Computed values

r2SCAN predicts that LuPaO4 (I41/amd) (remark: without LO-TO splitting) has a highest Γ-point phonon frequency of 674 cm^-1.

r2SCAN predicts that LuTaO4 (I41/a) (remark: without LO-TO splitting) has a highest Γ-point phonon frequency of 816 cm^-1.

r2SCAN gives ScGaO3 (P63/mmc) (remark: without LO-TO splitting) a highest Γ-point phonon frequency of 692 cm^-1.

r2SCAN predicts that RaZnOTe (Cmcm) (remark: without LO-TO splitting) has a highest Γ-point phonon frequency of 531 cm^-1.

r2SCAN+rVV10 gives PbZr3Si4O16 (P-4m2) (remark: without LO-TO splitting) a highest Γ-point phonon frequency of 1050 cm^-1.

r2SCAN gives AcAlO3 (Pm-3m) (remark: without LO-TO splitting) a highest Γ-point phonon frequency of 591 cm^-1.

r2SCAN predicts that Sr3Be4N4Te (I4/mcm) (remark: without LO-TO splitting) has a highest Γ-point phonon frequency of 1030 cm^-1.

r2SCAN gives NaLuO2 (C2/c) (remark: without LO-TO splitting) a highest Γ-point phonon frequency of 565 cm^-1.